DFT results

Crystal	Space group	Method	Bulk modulus B [GPa]
Mg$_3$Zn$_2$O$_5$	C2/m, No. 12	MACE-MPA-0 (machine-learned potential)	159
Ti$_3$MoWAl	I4/mmm, No. 139	PBEsol	159